First-principles data

Q: What does r2SCAN meta-GGA give for orthorhombic CsH$_2$AsO$_4$?
A: The electron m* (∥ b) is 0.49 mₑ, the electron effective mass along [100] is 0.49 mₑ and the electron effective mass along c is 0.58 mₑ.

Task: estimate the r²SCAN shifted to the HSE06 gap + SOC result for yttrium actinium bismuth oxide (YAcBi$_2$O$_6$) (R3).
Answer: RI (long-wavelength limit) 2.24, optical dielectric constant 5.01, index of refraction at 589 nm 2.34, birefringence Δn at long wavelengths 0.034, double refraction for 589 nm light 0.049 and Abbe number V$_d$ 16

Q: What does r²SCAN+U give for Hg-1212 (Ba$_2$CaCu$_2$HgO$_6$)?
A: The mean Bader effective charge Q$_B$ of Ba is 1.55 e, the mean Bader effective charge Q$_B$ of Ca is 1.58 e, the mean Bader effective charge Q$_B$ of Cu is 1.05 e, the mean Bader effective charge Q$_B$ of Hg is 0.67 e and the mean Bader effective charge Q$_B$ of O is -1.24 e.

Task: estimate the r2SCAN meta-GGA result for iron aluminum silicide (Fe$_6$AlSi) (P4/mmm).
Answer: mean Bader effective charge Q$_B$ of Fe -0.22 e, mean Bader effective charge Q$_B$ of Al 1.53 e and mean Bader effective charge Q$_B$ of Si -0.23 e

Task: estimate the HSE06 hybrid DFT result for barium niobium vanadium oxide (Ba$_3$Nb$_2$VO$_9$) (P-3m1).
Answer: maximum magnitude of the atomic-sphere moment μ(V) 2.05 Bohr magnetons

Q: What does r2SCAN meta-GGA give for Cu2AgAl2 (P4/mbm) (remark: elastically unstable)?
A: The elastic constant C$_{11}$ is 109 GPa, the elastic constant C$_{12}$ is 143 GPa, the elastic constant C$_{13}$ is 93.9 GPa, the elastic constant C$_{33}$ is 220 GPa, the elastic constant C$_{44}$ is 70.0 GPa and the elastic constant C$_{66}$ is 38.8 GPa.

Q: What does r2SCAN meta-GGA give for potassium tantalum vanadium oxide (K$_2$TaVO$_6$) (P4mm)?
A: The nearest-neighbour bond length d(V–O) is 1.63 angstrom, the nearest-neighbour bond length d(Ta–O) is 1.88 angstrom and the nearest-neighbour bond length d(K–O) is 2.72 angstrom.

Task: estimate the r²SCAN+rVV10 result for KYSeS (R3m).
Answer: electron effective mass for density of states calculations 1.4 mₑ, N$_C$ (300 K) 4.3e+19 per cm³, spacing of the two lowest CBs 2.31 eV, hole effective mass 0.82 mₑ, density of states effective mass of holes 1.6 mₑ and N$_v$ at room temperature 5.1e+19 per cm³

Q: What does r²SCAN + SOC give for PON (Cc)?
A: The hole-band spin splitting is 0.00 meV and the spin splitting Δ$_{CB}$ is 0.00 meV.

Task: estimate the r²SCAN+rVV10 result for cesium potassium antimonide (Cs$_2$KSb) (P6$_3$/mmc).
Answer: ΔH$_f$ -0.57 eV atom⁻¹

Q: What does r²SCAN+rVV10 give for Y$_4$CuTe$_2$Se (P2/m)?
A: The Fermi-level DOS including spin-orbit effects is 0.64 per eV per atom.

Q: What does r2SCAN meta-GGA give for MgIrCuSn (F-43m)?
A: The volume-normalized absorption cross section of a small nanosphere in water (400–700 nm) is 18 μm²/μm³ and the volume-normalized absorption cross section of a small nanosphere in water (700–1350 nm) is 8.4 μm²/μm³.

Q: What does r²SCAN+rVV10 shifted to the HSE06 gap give for Pr2OCl3 (C2/m)?
A: The RI (long-wavelength limit) is 2.32, the optical dielectric constant is 5.37, the index of refraction at 589 nm is 2.50, the birefringence Δn at long wavelengths is 0.134, the double refraction for 589 nm light is 1.054 and the direct optical absorption onset E$_{onset}$ at 1 μm⁻¹ is 1.68 eV.

Task: estimate the r2SCAN meta-GGA result for ScTi2InC (P4/mmm).
Answer: nearest-neighbour bond length d(Ti–C) 2.13 angstrom, nearest-neighbour bond length d(Sc–C) 2.24 angstrom and nearest-neighbour bond length d(Sc–In) 3.01 angstrom

Q: What does r²SCAN+rVV10 shifted to the HSE06 gap give for FrLiZnSe2 (I-4m2)?
A: The real part of the refractive index at 589 nm with the electric field perpendicular to c is 2.37 and the refractive index n$_c$ at 589 nm is 2.31.

Task: estimate the r²SCAN+rVV10 result for lanthanum rhodium telluride (LaRhTe) (F-43m).
Answer: energy above the ground-state hull 40 meV per atom, cohesive energy per atom 5.45 eV atom⁻¹, D$_{calc}$ 8.12 g cm⁻³ and E$_{form}$ (SOC) -1.253 eV atom⁻¹